Computed values

Formula	Space group	System	Functional	Remark	Result
Langmuir–Hinshelwood step CH3OH* + F* → CH3O* + HF* on the (211) surface of Ir precovered with 12.8 F per nm²	-	surface cell area 1.09 nm²	optB88-vdW//rev-vdW-DF2	the same calculation in rev-vdW-DF2 missed its lab check on clean surfaces' barriers; the layer rearranges into a higher form than its reference, and a lower one may exist; it binds differently on the clean surface; the clean surface's value is doubtful; the top lies below the separated reactants or products	change in apparent activation energy relative to the clean surface, both measured from the gas phase 0.48 eV
substitutional Co_Cu at the coincidence boundary between θ-CuAl2 (001) with Al termination and TiN (001)	-	one impurity atom per 0.72 nm², near-coincidence match of 1:4 surface cells, in-plane rotation 0°, misfit accommodated by straining TiN 0.3% and 0.3%	RPBE	not checked against measurements; an idealized interface, with no sites tried inside the TiN	energy of the solute at its most stable segregation site minus that on a substitutional site in bulk CuAl2 -0.36 eV
PtAl2	Fm-3m	fluorite-type structure, in shear on (001) along [100], other stresses relaxed	DFT-r2SCAN	past the first instability in r2SCAN	ε⊥ (normal to the slip plane) at shear strain γ = 8.8% -1.1 %
fluorinated (-111) facet of m-HfO2 (θ_F = 18.3 nm⁻²)	-	surface Hf atom (bonded to 3 O and 4 F, and to O of the adsorbate; 2.2 Å below the adsorbate-free surface's top heavy atom) beside intact adsorbed W(CO)6, 0.76 nm⁻² coverage	r2SCAN on r2SCAN+rVV10 geometries	the surface is metastable, as it has a lower form; a bond of the surface opens; less sure, as electrons probably drifted into a level that the hole pulls down	q_Bader(Hf) with the core hole (hole charge included) 2.83 e
gaseous AsCl2(NEtMe)	-	name: dichloro(ethylmethylamino)arsine	binary-encounter-Bethe (BEB) theory on Hartree-Fock orbitals with an ωB97M-V threshold	this method missed its lab check	maximum of the total ionization cross section σ_ion(E) for electron collisions 19.5 Å²
zinc-blende InP	-	complex of P-site S and a vacant In site, minimum-energy configuration at every charge state	DFT-HSE06	the spin is unsure; it may have changed its form	E_f(ε) − E_f(0) for charge state q = 0, biaxial strain ε = -2% in the (001) plane, most favorable orientation -135 meV
Re	P63/mmc	freestanding 4.02 nm (0001) film, 18 atomic layers thick, [11-20] transport direction, T = 300 K	PBEsol on rescaled r2SCAN geometries	not checked against measurements; a lower magnetic state may have been missed	width-normalised ballistic conductance for a chemical potential shift of -0.2 eV 64.9 G₀/nm; width-normalised ballistic conductance for a chemical potential shift of -0.1 eV 58.7 G₀/nm; width-normalised ballistic conductance for a chemical potential shift of +0.1 eV 51.9 G₀/nm; width-normalised ballistic conductance for a chemical potential shift of +0.2 eV 52.5 G₀/nm
single-silanol-terminated (101) surface of α-cristobalite SiO2 with a hydroxyl density of 4.9 nm⁻²	-	etch step (*O)SiF3 + HCl(g) + H2O(g) → *OH + H2O(g) + SiClF3(g) (HCl breaking the last Si-O back bond, with H2O as the proton's relay; once the site has reacted with 2 HF), 1.63 nm² surface cell	RPBE//r2SCAN+rVV10	r2SCAN+rVV10 missed its lab check on barriers; a higher saddle may lie on the way; the saddle covers only a later part of the step; the saddle may be that of another motion	ΔE‡ measured from the separated reactants 1.15 eV
Ni(CH2CHCH2)2 on the Al/Ni-terminated (110) surface of NiAl at an initial CH3 coverage of 6.4 nm⁻²	-	surface cell area 0.94 nm²	optB88-vdW//rev-vdW-DF2	the same calculation in rev-vdW-DF2 missed its lab check on clean surfaces	binding energy to the surface (negative if bound) -0.80 eV
Ru(10-10) at a terrace loading of 4.4 F/nm²	-	etch step *RuF4 + *F → RuF5(g) (the Ru is an adatom, and takes F from the terrace), 0.92 nm² surface cell	RPBE//r2SCAN+rVV10	not checked against measurements; a structure isn't fully relaxed; its electronic state is in doubt; other bonds change too; r2SCAN+rVV10's magnetism here may be an artefact; the open-shell product is less sure	overall energy barrier, desorption included (largest energy rise from any state to any later state) 3.56 eV
gaseous Mn(OH)(CO)3	-	name: tricarbonyl(hydroxo)manganese	CCSD(T)//ωB97X-D3(BJ)	not checked against measurements; a large triples correction	IP_ad 7.38 eV
gaseous LaCl2(NEtMe)	-	name: dichloro(ethylmethylamido)lanthanum	binary-encounter-Bethe (BEB) theory on G0W0 levels//ωB97X-D3(BJ)	not checked against measurements	maximum of the total ionization cross section σ_ion(E) for electron collisions 24.3 Å²; incident electron energy at maximum ionization cross section 69 eV
bare (110) surface of rutile TiO2	-	ligand transfer O* + COCl2 → O-COCl* + Cl*, which hands Cl to a top Ti atom (originally bonded to 5 O), 1.15 nm² surface cell	ωB97M-V//r2SCAN+rVV10	not checked against measurements; sensitive to the slab's thickness	barrier height measured from the adsorbed state 0.71 eV; energy of the TS referenced to the separated reactants -0.21 eV; reverse activation barrier, Ea,rev 2.21 eV; overall activation barrier (maximum energy increase from any state to a subsequent one) 0.71 eV
amorphous indium zinc oxide with an atomic In:Zn ratio of 1:5	-	O atom (of a hydroxyl; neighbours Zn at 1.97 Å (which has 5 O), Zn at 2.05 Å (5 O), Zn at 2.09 Å (5 O); H at 0.969 Å; 0.97 Å from the defect) at interstitial H (charge +1; as a hydroxyl; nearest metals Zn at 2.4 Å, Zn at 2.5 Å, Zn at 2.5 Å, Zn at 2.6 Å and Zn at 2.6 Å)	LAK on r2SCAN geometries	such values missed their lab check; a learned potential made the glass; includes a lasting rearrangement of the glass	¹⁷O C_Q -6.93 MHz; quadrupolar asymmetry parameter ηQ 0.11
alpha-Al2O3	R-3c	N on O's site, net spin 0 μB at charge +1 and 1 μB at charge 0	DFT-HSE06	the spin is unsure	(1+/0) defect level above the top of the valence band 1.27 eV; (1+/0) defect level below the bottom of the conduction band 6.84 eV
Ti diffusion along the coincidence interface of Ir(111) with O-terminated α-quartz SiO2(0001)	-	matched at 13:4 surface cells, rotated by 13.9°, SiO2 strained by -0.4% and -0.4%	DFT-r2SCAN	this method missed its lab check; an idealized interface	Q along [-101] (formation + migration) 2.15 eV; Q along [1-21] (formation + migration) 2.15 eV; activation energy difference relative to bulk diffusion, along the easiest direction -2.28 eV; Qgb − Qv + E_seg (minimum over directions, E_seg < 0 for segregation) -5.21 eV